[GGA-PBEsol] rhombohedral SnPb4Se5 (010) surface (R-3m), 6.4 Å film: mean nearest-neighbour distance = 2.812 Å, extent of the slab's atomic coordinates along the surface normal = 4.269 Å, shortest interatomic distance = 2.664 Å
[GGA-PBEsol] eta-Ta2N3 (001) surface (Pnma), 8.1 Å film: mean nearest-neighbour distance = 1.976 Å, extent of the slab's atomic coordinates along the surface normal = 7.689 Å, shortest interatomic distance = 1.848 Å
[GGA-PBEsol] rhombohedral ordered Mg0.75Zn0.25O (11-20) surface (R-3m), 6.0 Å film: mean nearest-neighbour distance = 1.995 Å, extent of the slab's atomic coordinates along the surface normal = 4.449 Å, shortest interatomic distance = 1.973 Å
[GGA-PBE] Pb2SeS (P4/mmm), (110) surface, 12.2 Å film: mean nearest-neighbour distance = 2.795 Å, extent of the slab's atomic coordinates along the surface normal = 9.155 Å, shortest interatomic distance = 2.715 Å
[LDA] zircon-type ZrSiO4 (110) surface, 9.3 Å film: mean nearest-neighbour distance = 1.712 Å, extent of the slab's atomic coordinates along the surface normal = 8.824 Å, shortest interatomic distance = 1.618 Å
[GGA-PBE] MgSiO3 (C2/m), (100) surface, 5.2 Å film: mean nearest-neighbour distance = 1.780 Å, extent of the slab's atomic coordinates along the surface normal = 3.944 Å, shortest interatomic distance = 1.639 Å
[GGA-PBE] face-centered cubic gold (001) surface, 10.4 Å film: mean nearest-neighbour distance = 2.920 Å, extent of the slab's atomic coordinates along the surface normal = 8.252 Å, shortest interatomic distance = 2.916 Å
[r²SCAN] Cd2SSe (P3m1), (11-20) surface, 8.4 Å film: mean nearest-neighbour distance = 2.527 Å, extent of the slab's atomic coordinates along the surface normal = 6.990 Å, shortest interatomic distance = 2.465 Å